compound	space group	functional	result
La5AuSi2	I4/mcm	r2SCAN	shortest Si–Si distance 2.50 Å; minimum lanthanum–silicon bond distance d_min 3.17 Å; minimum lanthanum–gold bond distance d_min 3.31 Å
MoRhCu	Imm2	r2SCAN	minimum molybdenum–rhodium bond distance d_min 2.62 Å; minimum molybdenum–copper bond distance d_min 2.64 Å
CsCoMo2O8	C2/m	r²SCAN+U	minimum molybdenum–oxygen bond distance d_min 1.73 Å; minimum cobalt–oxygen bond distance d_min 1.87 Å; minimum cesium–oxygen bond distance d_min 3.17 Å
Hf3Zr3FeSn2	P-62m	r2SCAN	minimum hafnium–iron bond distance d_min 2.59 Å; minimum zirconium–tin bond distance d_min 3.00 Å
C14H13BrN2OS	P-1	r²SCAN+rVV10	minimum carbon–bromine bond distance d_min 1.90 Å
La2AgZn4Al3	P-4m2	r2SCAN	minimum zinc–aluminum bond distance d_min 2.51 Å; minimum silver–zinc bond distance d_min 2.61 Å; minimum lanthanum–aluminum bond distance d_min 3.32 Å
Gd(NO3)3	P21/c	r²SCAN+rVV10	minimum nitrogen–oxygen bond distance d_min 1.22 Å; minimum gadolinium–oxygen bond distance d_min 2.36 Å
SrFeRhP2	I-4m2	r2SCAN	minimum iron–phosphorus bond distance d_min 2.30 Å; minimum rhodium–phosphorus bond distance d_min 2.30 Å; minimum strontium–phosphorus bond distance d_min 3.29 Å
Rb2FeGeF6	Immm	r²SCAN+U	minimum iron–fluorine bond distance d_min 2.06 Å; minimum germanium–fluorine bond distance d_min 2.21 Å; minimum rubidium–fluorine bond distance d_min 3.01 Å
KCu2AsS3	P-1	r2SCAN	minimum copper–sulfur bond distance d_min 2.26 Å; minimum arsenic–sulfur bond distance d_min 2.28 Å; minimum potassium–sulfur bond distance d_min 3.13 Å
La4Ag2ZnAl	R-3m	r2SCAN	minimum lanthanum–zinc bond distance d_min 3.23 Å; minimum lanthanum–silver bond distance d_min 3.26 Å; minimum lanthanum–aluminum bond distance d_min 3.32 Å
Y10Ge3Sb3	P-62m	r2SCAN	minimum yttrium–germanium bond distance d_min 2.97 Å; minimum yttrium–antimony bond distance d_min 3.00 Å; shortest Y–Y distance 3.11 Å
Ba2InPaO6	Fm-3m	r2SCAN	minimum indium–oxygen bond distance d_min 2.16 Å; minimum protactinium–oxygen bond distance d_min 2.16 Å; minimum barium–oxygen bond distance d_min 3.05 Å
SrMg2PtAu	I4mm	r2SCAN	minimum magnesium–platinum bond distance d_min 2.67 Å; minimum platinum–gold bond distance d_min 2.74 Å; minimum strontium–platinum bond distance d_min 3.33 Å
Sc6GeTe3Se2	C2/m	r2SCAN	minimum scandium–germanium bond distance d_min 2.65 Å; minimum scandium–selenium bond distance d_min 2.75 Å; minimum scandium–tellurium bond distance d_min 2.96 Å
Sr2Mg16In	R3m	r2SCAN	minimum magnesium–indium bond distance d_min 2.99 Å; shortest Mg–Mg distance 3.01 Å; minimum strontium–indium bond distance d_min 3.57 Å; minimum strontium–magnesium bond distance d_min 3.69 Å
C14H15Cl2HgN3	P-1	r²SCAN+rVV10	minimum hydrogen–carbon bond distance d_min 1.08 Å; minimum nitrogen–carbon bond distance d_min 1.30 Å; shortest C–C distance 1.37 Å; minimum nitrogen–mercury bond distance d_min 2.17 Å; minimum mercury–chlorine bond distance d_min 2.37 Å; minimum hydrogen–chlorine bond distance d_min 2.58 Å
BaPdCuSn2	P4/nmm	r2SCAN	minimum copper–tin bond distance d_min 2.67 Å; minimum palladium–tin bond distance d_min 2.73 Å; minimum barium–copper bond distance d_min 3.54 Å
BaAu3Sn4	P4/mmm	r2SCAN	shortest Au–Au distance 2.75 Å; minimum gold–tin bond distance d_min 2.82 Å; minimum barium–gold bond distance d_min 3.69 Å
HfNi4Rh	F-43m	r2SCAN	shortest Ni–Ni distance 2.34 Å; minimum hafnium–nickel bond distance d_min 2.77 Å; minimum nickel–rhodium bond distance d_min 2.77 Å
Gd2Co7	P63/mmc	r2SCAN	shortest Co–Co distance 2.37 Å; minimum gadolinium–cobalt bond distance d_min 2.91 Å
Rb6MgCl8	Fm-3m	r²SCAN+rVV10	minimum magnesium–chlorine bond distance d_min 2.57 Å; minimum rubidium–chlorine bond distance d_min 3.21 Å
YMgGa4	P-6m2	r2SCAN	shortest Ga–Ga distance 2.59 Å; minimum magnesium–gallium bond distance d_min 2.89 Å; minimum yttrium–gallium bond distance d_min 3.04 Å
Sc2GaGe	P21/m	r2SCAN	minimum gallium–germanium bond distance d_min 2.55 Å; minimum scandium–gallium bond distance d_min 2.80 Å; minimum scandium–germanium bond distance d_min 2.81 Å